r2SCAN run on tetragonal IrB (P4/nmm), Mössbauer hyperfine parameters of 193Ir finished: isomer shift (IS) at the Ir site relative to Ir metal = 0.23 mm/s
r2SCAN run on rhombohedral Cs2TiPo3O12 (R-3m) finished: enthalpy of formation = -1.37 eV per atom
r2SCAN+rVV10 run on hexagonal Y6CuBi2 (P-62m) finished: plasma energy = 2.18 eV, RMS Fermi velocity = 2.87 ×10⁵ m/s, resistivity–mean free path product (ρλ) = 32.2 ×10⁻¹⁶ Ω m², lowest Drude plasma frequency = 1.53 eV, largest principal value of ω_p = 3.09 eV, resistivity–mean free path product along the best axis = 16.2 ×10⁻¹⁶ Ω m²
r2SCAN run on orthorhombic Pd2PtAg5 (Immm) finished: ħω_p (intraband, unscreened) = 5.51 eV, lowest bare plasma energy over all polarisations = 4.55 eV, plasmonic quality factor −ε_1/ε_2 at 633 nm = 0.51, solar absorptance α_s (opaque) = 34 %, T_lum (film thickness 10 nm) = 31 %, width of the hyperbolic frequency range = 0.00 eV
r2SCAN run on orthorhombic Mg8In2Ga3 (Cmmm) finished: DOS at the Fermi level = 0.39 per eV per atom
r2SCAN run on cubic V3Fe (Pm-3n) finished: Fermi-level DOS projected onto V 3d orbitals (per eV per V atom) = 0.80, Fermi-level DOS projected onto Fe 3d orbitals (per eV per Fe atom) = 0.75
r2SCAN run on hexagonal Y3Ni2AuIn3 (P-62m) finished: average volume of yttrium atoms by Bader partitioning = 16.1 Å^3, average volume of nickel atoms by Bader partitioning = 22.2 Å^3, average volume of gold atoms by Bader partitioning = 25.3 Å^3, average volume of indium atoms by Bader partitioning = 23.9 Å^3
r2SCAN+rVV10 run on rhombohedral Na3Dy3SnSe8 (R-3m) finished: closest Sn–Se contact distance = 2.74 Å, closest Dy–Se contact distance = 2.84 Å, closest Na–Se contact distance = 2.97 Å
r2SCAN+rVV10 run on FrCu2BrCl2 (P21/m) finished: electron occupation of the 3d subshell per copper atom = 9.9, copper 3d band centre (filled states only, valence band top at zero) = -1.07 eV, electron occupation of the 4p subshell per bromine atom = 5.5, bromine 4p band centre (filled states only, valence band top at zero) = -4.14 eV, electron occupation of the 3p subshell per chlorine atom = 5.7, chlorine 3p band centre (filled states only, valence band top at zero) = -3.87 eV
r2SCAN run on trigonal Ba2Au7Ga12 (P-3) finished: enthalpy of formation = -0.38 eV per atom
r2SCAN run on orthorhombic Sr2Pd3 (Cmce) finished: V/N = 23.4 Å³/atom
HSE06 run on FrCmSe4 (P4/nbm) finished: calculated smallest direct gap = 1.93 eV, calculated SOC-corrected band gap = 1.33 eV